tetragonal titanium nickel silicide (TiNiSi) [P4/nmm], (100) slab, d_slab = 3.6 Å by DFT-PBE => calculated bandgap 0.0 eV